LiPrSb2Zn (P21/m)
functional: r2SCAN+rVV10
formation enthalpy: -0.80 eV per atom

P2RbRu2 (I4/mmm)
functional: r2SCAN+rVV10
formation enthalpy: -0.71 eV per atom

LiLuN4Sn2 (P2/m)
functional: r2SCAN
formation enthalpy: -0.56 eV per atom

P (Cmmm)
functional: r2SCAN+rVV10
formation enthalpy: 0.23 eV per atom
experiment: P (phase not stated): formation enthalpy -4.2 kcal/mol (relative to solid P4)